DFT results

Within r2SCAN, monoclinic TiMoSi₄ (space group C2/m) is found to have a density of states at the Fermi level of 0.30 per eV per atom.